Calculated properties

compound	space group	functional	calculated min. direct gap [eV]
Al3GaP3As	Pmm2, #25	HSE06	2.206
PbCd2STe2	P3m1, #156	HSE06	1.054